{"compound": "AgMoP₂Se₆", "space_group": "C2, monoclinic", "method": "r2SCAN+rVV10", "theoretical E_gap [eV]": 0.93}
{"compound": "SrMnOS", "space_group": "R3m, rhombohedral", "system": "at 4 gigapascals", "method": "SevenNet-0 (machine-learned potential)", "cell volume per atom [Å^3/atom]": 17.3}
{"compound": "α-Ti₃C₂Al", "method": "DFT-PBEsol", "formation energy from the elements [eV/atom]": -0.84}
{"compound": "Li₃Co₂NiO₆", "space_group": "C2/m, monoclinic", "system": "under biaxial strain of +1.6% in the (001) plane", "method": "PET-OMat-S (machine-learned potential)", "cell volume per atom [Å^3/atom]": 8.5}